Relaxed structures from a DFT study of Se on O's site in Zn2SnO4 (P4122)

They can include metastable forms and reference structures, such as a clean host or a free molecule. Learned potentials proposed many of the starting structures, and made any amorphous part.

A periodic cell (O63SeSn16Zn32, charge +4), relaxed in r2SCAN with forces of up to 0.30 eV/Å left:
112
Lattice="6.133 6.133 -8.6148 6.133 -6.133 -8.6148 -6.133 6.133 -8.6148" pbc="T T T"
Zn 4.764 6.131 -23.783
O 4.533 6.034 -21.754
Zn 6.167 4.735 -21.692
O 4.586 3.229 -21.632
O 7.665 3.254 -21.429
Zn 3.812 7.667 -21.019
O 2.87 4.58 -19.532
Sn 7.614 3.067 -19.38
O 5.939 4.718 -19.419
O 2.942 1.625 -19.282
O 9.053 1.597 -19.298
O 6.162 1.672 -19.329
O 2.874 7.74 -19.318
Se 5.49 6.458 -19.239
Zn 4.253 4.214 -18.301
O 4.785 6.229 -17.578
O 1.531 0.063 -17.301
O 7.678 0.084 -17.317
O 1.611 2.957 -17.322
O 7.69 2.983 -17.338
O 1.689 6.179 -17.287
Sn 3.086 7.627 -17.255
O 1.618 9.073 -17.304
O 4.552 0.032 -17.173
O 10.686 0.097 -17.181
Sn 3.034 1.394 -17.201
Zn 6.112 1.37 -17.228
Sn 9.186 1.462 -17.226
Zn 0.072 7.485 -17.21
O 4.557 2.85 -17.094
Zn 1.559 4.57 -16.135
O 9.318 1.617 -15.161
O 3.285 7.643 -15.196
Zn 4.743 0.017 -15.084
O -0.061 1.589 -15.134
O 3.18 1.581 -15.13
O 6.044 1.58 -15.143
Sn -1.429 3.101 -15.112
O 6.039 4.616 -15.054
O -0.01 7.702 -15.136
Sn -1.389 9.2 -15.084
O -0.034 10.711 -15.075
O 6.07 -1.55 -15.016
Sn 4.681 3.075 -15.046
O -0.028 4.567 -14.986
O 3.233 4.609 -14.992
Zn -1.324 6.138 -15.024
Zn 4.771 6.172 -14.88
Zn 7.633 1.588 -14.06
Zn 1.531 1.574 -13.992
Zn 1.572 7.669 -13.988
O 4.52 -2.921 -12.998
Sn 9.167 -1.487 -13.005
Sn 3.07 -1.433 -12.955
O 4.546 -0.045 -12.974
O -1.597 3.195 -13.033
O 4.567 3.239 -12.993
Zn 6.132 -1.341 -12.92
O 7.753 -0.015 -12.892
Sn -3.055 4.718 -12.92
Zn 0.008 4.708 -12.898
Sn 3.081 4.729 -12.915
Zn 6.15 4.755 -12.909
O -1.529 6.058 -12.939
O 4.577 6.085 -12.898
O 7.683 -2.921 -12.846
O 1.541 -0.042 -12.76
O 7.745 3.186 -12.831
O 1.561 6.072 -12.837
O 1.6 3.183 -12.743
Zn 4.668 1.587 -11.886
Zn -1.586 7.695 -11.865
Sn 7.531 -3.069 -10.775
O 2.937 -1.578 -10.848
O 6.186 -1.544 -10.848
Zn 7.489 0.009 -10.776
Sn 7.541 3.104 -10.753
O 0.077 4.483 -10.787
O -3.196 4.554 -10.847
O 6.199 4.596 -10.826
O 3.008 4.668 -10.829
Zn 1.341 6.198 -10.785
O 6.185 -4.562 -10.7
Zn 1.87 0.064 -10.73
O 6.2 1.574 -10.685
Sn 1.631 3.221 -10.695
O 3.006 1.668 -10.647
Zn 4.635 -1.561 -9.665
Zn -1.576 4.56 -9.689
Zn 4.644 4.616 -9.653
O 1.651 0.1 -8.658
O 1.599 2.915 -8.689
Zn 6.127 -4.722 -8.617
Sn 3.186 1.451 -8.55
O 4.55 -3.191 -8.546
O 4.635 0.053 -8.548
O -1.446 2.829 -8.538
O 4.6 2.944 -8.526
Zn 0.243 1.465 -8.27
Zn -4.563 4.594 -7.58
Zn 1.575 -1.556 -7.5
Zn 1.551 4.646 -7.523
O 3.247 1.577 -6.506
O 3.222 -1.537 -6.377
O -0.052 1.566 -6.374
Sn -1.425 3.086 -6.43
O -2.94 4.535 -6.394
O 3.199 4.511 -6.438
Zn 1.632 1.554 -5.305
O 1.572 -0.067 -4.235
Zn -1.553 1.583 -3.194
Zn 1.387 0.026 -2.157

A periodic cell (O159SeSn40Zn80), relaxed in r2SCAN with forces of up to 0.19 eV/Å left:
280
Lattice="6.133 12.266 -8.6148 6.133 12.266 8.6148 12.266 -6.133 -8.6148" pbc="T T T"
Zn 17.02 6.109 -15.122
O 18.318 7.715 -15.132
O 16.75 6.019 -13.097
O 16.751 9.372 -13.078
O 16.808 3.189 -13.019
Sn 15.281 4.638 -12.968
O 13.824 6.073 -12.895
Zn 18.408 10.889 -12.915
O 13.829 9.33 -12.848
O 20.016 9.381 -12.85
Zn 16.31 7.682 -12.209
O 15.188 4.551 -10.884
O 15.176 10.672 -10.871
Zn 13.642 0.003 -10.769
Sn 13.698 3.069 -10.769
O 12.314 4.562 -10.833
Zn 13.589 6.133 -10.774
Se 18.175 7.552 -10.797
Sn 13.633 9.215 -10.768
O 12.293 10.727 -10.832
O 18.494 10.774 -10.822
Zn 19.788 12.318 -10.79
O 12.326 1.569 -10.714
O 15.192 1.579 -10.69
O 12.261 7.708 -10.717
O 15.042 7.683 -10.703
Sn 19.925 9.289 -10.74
O 18.447 13.855 -10.716
O 21.327 13.854 -10.69
Zn 10.697 4.578 -9.699
Zn 16.84 4.583 -9.704
Zn 10.683 10.716 -9.689
Zn 16.849 10.698 -9.718
O 13.835 0.063 -8.671
O 13.846 2.93 -8.702
O 13.818 6.193 -8.669
O 7.707 9.055 -8.703
O 13.817 9.059 -8.703
O 7.692 12.326 -8.667
O 13.832 12.321 -8.674
O 19.974 12.33 -8.668
O 19.973 15.185 -8.703
Zn 12.265 -4.753 -8.615
O 10.708 0.061 -8.564
Zn 12.271 1.378 -8.616
Sn 15.337 1.434 -8.621
O 10.694 6.187 -8.564
Zn 12.26 7.504 -8.618
Sn 9.197 7.562 -8.623
Sn 15.324 7.567 -8.619
O 10.693 12.328 -8.559
O 16.833 12.32 -8.57
Zn 12.265 13.641 -8.616
Zn 18.4 13.633 -8.622
Sn 15.337 13.691 -8.623
Sn 21.471 13.7 -8.618
O 10.692 2.931 -8.536
O 16.77 6.14 -8.476
O 10.684 9.059 -8.544
O 16.747 9.101 -8.497
O 16.819 15.192 -8.537
Zn 18.457 7.419 -8.426
Zn 19.94 16.829 -7.56
Zn 13.828 -1.553 -7.54
Zn 7.689 4.57 -7.545
Zn 13.821 4.578 -7.545
Zn 7.687 10.701 -7.545
Zn 13.825 10.701 -7.547
Zn 19.969 10.731 -7.514
O 9.319 -4.533 -6.56
O 15.476 1.578 -6.551
O 9.346 7.705 -6.556
O 15.473 13.839 -6.552
Sn 10.818 -3.035 -6.513
Zn 10.898 0.015 -6.458
O 9.344 1.581 -6.549
O 12.211 1.577 -6.521
Sn 10.834 3.073 -6.468
Zn 10.884 6.13 -6.464
O 6.081 7.687 -6.522
O 12.207 7.691 -6.518
O 15.453 7.715 -6.532
O 18.321 7.702 -6.461
Sn 4.711 9.186 -6.468
Sn 10.845 9.194 -6.479
Sn 16.936 9.213 -6.456
Zn 10.89 12.266 -6.462
Zn 17.019 12.262 -6.467
O 12.209 13.829 -6.519
O 18.338 13.825 -6.522
O 21.611 13.828 -6.548
O 9.331 13.851 -6.541
Sn 10.836 15.329 -6.469
Sn 16.966 15.326 -6.469
Zn 17.006 18.385 -6.471
O 12.209 -1.556 -6.409
O 9.32 -1.54 -6.413
O 15.448 4.535 -6.358
O 6.084 4.567 -6.397
O 9.334 4.553 -6.381
O 12.207 4.57 -6.409
Zn 16.955 6.124 -6.421
O 6.077 10.69 -6.41
O 9.351 10.672 -6.408
O 12.211 10.699 -6.413
O 15.455 10.709 -6.361
O 18.335 10.695 -6.401
O 12.211 16.829 -6.416
O 15.466 16.813 -6.388
O 18.334 16.83 -6.413
O 21.576 16.764 -6.419
Zn 7.7 1.565 -5.395
Zn 13.83 1.568 -5.396
Zn 7.701 7.673 -5.4
Zn 13.814 7.69 -5.379
Zn 7.668 13.834 -5.362
Zn 13.83 13.819 -5.395
Zn 19.96 13.803 -5.401
Zn 19.918 19.959 -5.424
O 10.696 -0.061 -4.365
O 4.56 3.204 -4.376
O 10.687 3.207 -4.397
O 16.82 3.207 -4.391
O 4.569 6.07 -4.356
O 10.696 6.07 -4.365
O 10.698 9.329 -4.407
O 16.811 9.347 -4.387
O 10.7 12.197 -4.366
O 16.835 12.21 -4.359
O 10.699 15.483 -4.401
O 16.818 15.472 -4.401
O 16.819 18.338 -4.374
O 10.718 18.351 -4.378
Zn 6.114 -1.368 -4.316
Sn 9.167 -1.406 -4.333
O 7.673 -0.046 -4.258
O 13.843 -0.039 -4.267
Sn 9.197 4.696 -4.31
Sn 15.322 4.688 -4.295
Zn 6.135 4.76 -4.3
Zn 12.261 4.757 -4.31
O 7.702 6.068 -4.252
O 16.819 6.069 -4.347
Sn 9.206 10.803 -4.343
Sn 15.326 10.848 -4.299
Zn 6.12 10.914 -4.285
Zn 12.267 10.891 -4.314
Zn 18.398 10.891 -4.308
O 7.725 12.169 -4.299
O 19.967 12.202 -4.253
Sn 9.211 16.993 -4.332
Zn 12.27 17.015 -4.313
Sn 15.325 16.959 -4.319
Zn 18.379 17.026 -4.314
O 13.831 18.336 -4.26
O 7.712 3.201 -4.226
O 13.835 3.205 -4.217
O 13.828 6.072 -4.249
O 7.73 9.307 -4.239
O 13.84 9.344 -4.225
O 19.979 9.339 -4.217
O 13.826 12.215 -4.25
O 19.938 15.444 -4.233
O 13.846 15.465 -4.23
Zn 4.57 1.554 -3.222
Zn 10.712 1.561 -3.242
Zn 4.576 7.691 -3.235
Zn 10.712 7.69 -3.245
Zn 16.84 7.699 -3.235
Zn 10.731 13.828 -3.247
Zn 16.85 13.832 -3.24
Zn 10.71 19.961 -3.241
Zn 16.802 19.952 -3.244
Zn 7.512 0 -2.151
Sn 7.564 3.054 -2.159
O 6.189 4.549 -2.206
O 9.057 4.545 -2.24
O 2.923 4.555 -2.232
O 12.318 4.576 -2.208
O 15.186 4.558 -2.229
Zn 13.637 6.138 -2.159
Sn 7.565 9.145 -2.184
Sn 13.694 9.2 -2.16
O 6.198 10.625 -2.219
O 9.085 10.651 -2.249
O 12.325 10.702 -2.21
O 15.186 10.692 -2.235
O 18.458 10.702 -2.21
Zn 13.642 12.269 -2.154
Sn 13.709 15.328 -2.158
O 12.338 16.829 -2.212
O 15.196 16.82 -2.249
O 9.12 16.872 -2.244
Zn 13.641 18.398 -2.16
Sn 13.685 21.461 -2.156
O 2.921 1.576 -2.065
O 6.188 1.559 -2.099
O 9.061 1.57 -2.08
Sn 13.691 3.076 -2.148
Zn 7.509 6.104 -2.146
O 6.189 7.653 -2.103
O 9.07 7.688 -2.076
O 12.319 7.703 -2.106
O 15.189 7.713 -2.077
O 18.454 7.699 -2.101
Sn 19.828 9.199 -2.15
Zn 7.705 12.151 -2.105
O 12.337 13.834 -2.101
O 15.206 13.845 -2.074
O 12.317 19.96 -2.102
O 15.173 19.971 -2.076
O 9.126 13.86 -2.045
Zn 4.572 4.575 -1.08
Zn 10.7 4.573 -1.084
Zn 16.834 4.572 -1.081
Zn 10.731 10.704 -1.061
Zn 16.834 10.723 -1.094
Zn 10.747 16.84 -1.058
O 1.57 2.93 -0.081
O 7.713 2.916 -0.091
O 7.699 6.184 -0.053
O 13.821 6.193 -0.06
O 7.711 9.046 -0.099
O 13.833 9.06 -0.092
O 13.84 12.329 -0.062
O 13.855 15.192 -0.087
O 13.833 18.452 -0.059
Sn 3.06 1.436 0.007
O 4.569 6.193 0.046
O 10.695 6.188 0.049
O 16.824 6.196 0.047
Zn 6.133 7.509 -0.003
Zn 12.254 7.511 -0.014
Sn 9.196 7.559 -0.004
Sn 15.318 7.566 -0.01
O 7.775 12.295 0.009
Zn 12.284 13.648 0.006
Sn 9.242 13.714 0.023
Sn 15.342 13.699 -0.005
O 7.779 15.22 -0.044
Zn 12.27 19.769 -0.003
O 4.552 2.926 0.079
O 4.554 9.062 0.08
O 10.681 9.057 0.085
O 16.811 9.064 0.051
O 10.728 12.322 0.065
O 10.73 15.199 0.103
O 10.706 18.458 0.058
O 10.695 21.322 0.075
Zn 7.686 4.561 1.063
Zn 7.697 10.66 1.101
Zn 13.809 10.709 1.059
Zn 4.772 6.136 2.137
O 6.079 7.709 2.093
O 9.331 7.708 2.065
O 12.185 7.691 2.082
O 9.355 13.845 2.092
O 12.215 13.828 2.107
O 3.222 4.568 2.215
Sn 4.697 9.203 2.151
Sn 10.823 9.197 2.153
O 6.067 10.706 2.212
O 9.339 10.679 2.247
O 12.203 10.692 2.207
Zn 10.893 12.266 2.161
Sn 10.847 15.332 2.172
Zn 10.889 18.395 2.157
O 9.352 16.821 2.253
Zn 7.69 7.685 3.227
Zn 7.708 13.827 3.252
O 10.681 9.337 4.222
Sn 9.192 10.828 4.312
Zn 6.127 10.89 4.306
O 10.685 12.208 4.255
Sn 9.204 16.965 4.316
O 7.706 9.334 4.39
O 7.694 12.204 4.365
O 6.184 10.701 6.407
O 9.047 10.685 6.379
Zn 7.505 12.265 6.464

A periodic cell (O159SeSn40Zn80, charge +2), relaxed in r2SCAN:
280
Lattice="6.133 12.266 -8.6148 6.133 12.266 8.6148 12.266 -6.133 -8.6148" pbc="T T T"
Zn 17.024 6.098 -15.145
O 18.325 7.705 -15.128
O 16.757 6.005 -13.12
O 16.765 9.351 -13.066
O 16.82 3.179 -13.024
Sn 15.286 4.622 -13.002
O 13.853 6.083 -12.894
O 13.837 9.33 -12.852
Zn 18.396 10.86 -12.917
O 19.949 9.292 -12.755
Zn 16.175 7.666 -12.328
O 15.201 4.549 -10.909
O 15.175 10.675 -10.87
Zn 13.653 0.006 -10.766
Sn 13.695 3.065 -10.769
O 12.338 4.58 -10.825
Zn 13.616 6.142 -10.788
Sn 13.604 9.242 -10.777
O 12.281 10.748 -10.837
O 18.477 10.696 -10.802
Zn 19.779 12.299 -10.793
O 12.33 1.566 -10.715
O 15.208 1.593 -10.685
Se 17.969 7.349 -10.726
O 12.276 7.705 -10.7
O 15.028 7.733 -10.738
Sn 19.918 9.281 -10.674
O 18.451 13.827 -10.724
O 21.326 13.837 -10.701
Zn 16.869 4.404 -9.878
Zn 10.703 4.571 -9.704
Zn 10.676 10.718 -9.678
Zn 16.824 10.735 -9.712
O 17.121 6.503 -9.238
O 13.84 0.066 -8.667
O 13.86 2.947 -8.701
O 13.968 6.203 -8.679
Sn 15.361 7.669 -8.683
O 7.723 9.041 -8.697
O 13.853 9.095 -8.705
O 7.699 12.322 -8.66
O 13.837 12.331 -8.676
O 19.974 12.315 -8.684
O 19.969 15.172 -8.707
Zn 12.27 -4.76 -8.614
O 10.714 0.055 -8.562
Zn 12.272 1.374 -8.619
Sn 15.335 1.439 -8.617
O 10.731 6.185 -8.571
Zn 12.295 7.482 -8.619
Sn 9.221 7.556 -8.626
O 10.7 12.331 -8.554
O 16.834 12.321 -8.558
Zn 12.267 13.647 -8.616
Zn 18.404 13.637 -8.617
Sn 15.339 13.703 -8.62
Sn 21.476 13.692 -8.63
O 10.703 2.925 -8.543
O 10.706 9.057 -8.545
O 16.86 9.099 -8.493
O 16.829 15.19 -8.536
Zn 18.662 7.579 -8.217
Zn 7.695 10.691 -7.552
Zn 19.936 16.823 -7.564
Zn 13.825 -1.554 -7.542
Zn 7.704 4.567 -7.544
Zn 13.844 4.587 -7.534
Zn 13.819 10.741 -7.531
Zn 19.983 10.774 -7.478
O 9.355 1.578 -6.552
O 15.484 1.615 -6.552
O 15.558 7.637 -6.611
O 9.369 7.697 -6.558
O 21.614 13.815 -6.557
O 9.324 -4.534 -6.547
Sn 10.83 -3.04 -6.517
Zn 10.9 0.011 -6.458
O 12.219 1.568 -6.521
Sn 10.848 3.072 -6.475
Zn 10.894 6.131 -6.467
O 6.091 7.679 -6.526
O 12.244 7.695 -6.547
Sn 4.716 9.171 -6.48
Sn 10.854 9.193 -6.484
Zn 10.894 12.268 -6.463
Zn 17.027 12.281 -6.454
O 9.335 13.846 -6.534
O 12.206 13.835 -6.513
O 15.48 13.835 -6.547
O 18.347 13.828 -6.522
Sn 10.833 15.335 -6.462
Sn 16.97 15.33 -6.465
Zn 17.007 18.381 -6.472
O 9.331 -1.554 -6.403
O 12.216 -1.565 -6.396
O 6.091 4.564 -6.406
O 9.353 4.552 -6.388
O 12.227 4.572 -6.421
O 15.512 4.622 -6.382
Sn 16.951 9.241 -6.424
O 6.084 10.679 -6.414
O 9.353 10.678 -6.405
O 12.214 10.703 -6.407
O 15.457 10.682 -6.366
O 18.349 10.705 -6.386
O 12.2 16.84 -6.406
O 15.469 16.811 -6.385
O 18.341 16.83 -6.405
O 21.584 16.753 -6.438
O 18.329 7.711 -6.341
Zn 17 6.187 -6.225
Zn 13.832 1.546 -5.397
Zn 7.709 1.567 -5.399
Zn 7.713 7.662 -5.41
Zn 13.835 7.675 -5.397
Zn 7.686 13.807 -5.393
Zn 13.831 13.821 -5.395
Zn 19.966 13.803 -5.402
Zn 19.903 19.96 -5.438
O 10.709 -0.075 -4.353
O 4.562 3.196 -4.376
O 10.705 3.204 -4.404
O 16.837 3.213 -4.407
O 4.587 6.065 -4.362
O 10.714 6.067 -4.378
O 10.713 9.324 -4.413
O 16.807 9.336 -4.372
O 10.697 12.199 -4.361
O 16.837 12.205 -4.361
O 10.674 15.466 -4.387
O 16.824 15.472 -4.396
O 10.696 18.338 -4.371
O 16.827 18.335 -4.371
Zn 6.117 -1.358 -4.325
Sn 9.174 -1.406 -4.333
O 13.829 -0.08 -4.258
O 7.68 -0.047 -4.261
Sn 9.211 4.691 -4.318
Sn 15.328 4.674 -4.283
Zn 6.152 4.753 -4.305
Zn 12.272 4.753 -4.317
O 7.716 6.066 -4.254
O 13.848 6.068 -4.267
O 7.746 9.305 -4.254
Sn 9.216 10.801 -4.35
Sn 15.328 10.845 -4.292
Zn 6.14 10.885 -4.327
Zn 12.271 10.884 -4.315
Zn 18.408 10.902 -4.281
O 13.827 12.209 -4.254
Sn 9.202 16.958 -4.309
Zn 12.269 17.022 -4.31
Sn 15.327 16.957 -4.318
Zn 18.383 17.029 -4.311
O 13.832 18.337 -4.261
O 7.72 3.2 -4.231
O 13.852 3.191 -4.231
O 16.832 6.051 -4.249
O 13.863 9.32 -4.241
O 19.991 9.351 -4.201
O 7.718 12.185 -4.249
O 19.981 12.205 -4.25
O 19.939 15.445 -4.232
O 13.84 15.465 -4.231
Zn 10.727 7.681 -3.252
Zn 4.577 1.551 -3.211
Zn 10.709 1.564 -3.247
Zn 4.589 7.673 -3.239
Zn 16.848 7.71 -3.177
Zn 10.733 13.819 -3.249
Zn 16.848 13.832 -3.239
Zn 16.812 19.946 -3.242
Zn 10.716 19.955 -3.24
O 6.25 10.6 -2.263
O 9.105 10.639 -2.255
Zn 7.519 0.015 -2.156
Sn 7.572 3.055 -2.162
Sn 13.691 3.06 -2.155
O 9.067 4.542 -2.247
O 15.184 4.54 -2.224
O 2.938 4.566 -2.217
O 6.197 4.553 -2.207
O 12.324 4.562 -2.22
Zn 13.637 6.125 -2.156
Sn 7.606 9.114 -2.198
Sn 13.705 9.188 -2.165
O 12.337 10.69 -2.225
O 15.191 10.684 -2.235
O 18.465 10.705 -2.202
Zn 13.64 12.264 -2.152
Sn 13.711 15.322 -2.161
O 9.106 16.84 -2.222
O 12.341 16.825 -2.217
O 15.2 16.814 -2.248
Zn 13.653 18.392 -2.159
O 2.926 1.576 -2.061
O 6.194 1.563 -2.096
O 9.068 1.569 -2.078
Zn 7.531 6.091 -2.145
O 6.2 7.652 -2.099
O 9.092 7.668 -2.074
O 12.329 7.692 -2.112
O 15.187 7.7 -2.069
O 18.475 7.703 -2.088
Sn 19.844 9.21 -2.13
Zn 7.733 12.126 -2.103
O 12.322 13.831 -2.092
O 15.2 13.834 -2.078
O 12.324 19.951 -2.105
O 15.187 19.965 -2.077
Sn 13.696 21.45 -2.146
O 9.055 13.843 -2.042
Zn 4.593 4.577 -1.064
Zn 10.705 4.569 -1.087
Zn 16.835 4.562 -1.076
Zn 10.752 10.677 -1.074
Zn 16.837 10.719 -1.09
Zn 10.764 16.848 -1.061
O 1.577 2.927 -0.068
O 7.714 2.922 -0.089
O 7.704 6.179 -0.05
O 13.823 6.185 -0.059
O 7.723 9.048 -0.108
O 13.831 9.055 -0.092
O 13.848 12.32 -0.062
O 13.856 15.185 -0.088
O 13.855 18.446 -0.062
Sn 3.066 1.433 0.009
O 16.825 6.193 0.041
Zn 6.148 7.496 -0.003
Sn 9.205 7.547 0.003
Zn 12.257 7.502 -0.019
Sn 15.316 7.562 -0.003
O 7.763 12.327 -0.007
Zn 12.309 13.642 0.019
Sn 9.294 13.688 0.018
Sn 15.35 13.694 -0.009
O 7.752 15.19 -0.008
Zn 12.284 19.755 -0.003
O 4.553 2.93 0.089
O 4.572 6.204 0.066
O 10.702 6.178 0.05
O 10.685 9.05 0.081
O 4.551 9.098 0.064
O 16.813 9.056 0.052
O 10.747 12.299 0.056
O 10.716 15.199 0.098
O 10.71 18.451 0.057
O 10.701 21.308 0.068
Zn 7.686 4.559 1.073
Zn 7.711 10.658 1.089
Zn 13.816 10.702 1.061
O 6.081 7.739 2.084
O 9.332 7.709 2.068
O 12.181 7.687 2.077
Sn 4.71 9.236 2.133
O 6.038 10.788 2.149
O 9.352 13.843 2.084
O 12.214 13.824 2.103
O 3.192 4.548 2.248
Zn 4.767 6.152 2.159
Sn 10.825 9.194 2.152
O 9.335 10.681 2.243
O 12.205 10.689 2.206
Zn 10.903 12.26 2.174
Sn 10.857 15.335 2.178
Zn 10.896 18.391 2.155
O 9.354 16.814 2.258
Zn 7.694 7.682 3.226
Zn 7.779 13.827 3.34
O 10.688 9.334 4.222
Sn 9.199 10.818 4.318
Zn 6.14 10.851 4.343
O 10.68 12.211 4.253
Sn 9.22 16.968 4.332
O 7.696 9.337 4.388
O 7.691 12.182 4.377
O 6.194 10.686 6.427
O 9.05 10.676 6.383
Zn 7.508 12.256 6.479
